First-principles data

[DFT-PBEsol] polar o-Hf₀.₅Zr₀.₅O₂ with 6.25% of the cations replaced by Ti, (001) film at -3% biaxial strain, one quasi-random Hf15Zr15Ti2O64 cell, single domain, axis 1 the long one and 3 along the polarization as counted from fluorite (remark: not checked against measurements): stiffness tensor element c11 = 470 GPa, stiffness tensor element c22 = 388 GPa, stiffness tensor element c33 = 415 GPa, stiffness tensor element c23 = 161 GPa, stiffness tensor element c13 = 148 GPa, stiffness tensor element c12 = 216 GPa